rhombohedral CrBr<sub>3</sub>(0001)/cubic Mg<sub>2</sub>Ge(110) junction by r²SCAN+rVV10 -> ideal work of separation (W<sub>sep</sub>) 0.33 J/m2, minimum atom–atom distance between film and substrate 2.86 Å, potential step due to the interface dipole 1.09 eV
orthorhombic ZrSi<sub>2</sub>(010)/cubic ZrC(100) junction by r²SCAN+rVV10 -> ideal work of separation (W<sub>sep</sub>) 2.56 J/m2, minimum atom–atom distance between film and substrate 1.87 Å, work function difference (film minus the substrate) 0.14 eV
orthorhombic MgB<sub>7</sub>(011)/monoclinic Ta<sub>2</sub>O<sub>5</sub>(100) junction by r²SCAN+rVV10 -> ideal work of separation (W<sub>sep</sub>) 1.61 J/m2, minimum atom–atom distance between film and substrate 1.47 Å, potential step due to the interface dipole 0.31 eV
Sc(0001) on a TiSi-terminated Mn5Si3-structured Ti<sub>5</sub>Si<sub>3</sub>(0001) substrate by r²SCAN+rVV10 -> separation work 3.18 J/m2, work of adhesion (capped at twice the metal surface energy) 3.00 J/m2, wetting angle θ 0 °, interfacial distance 2.08 Å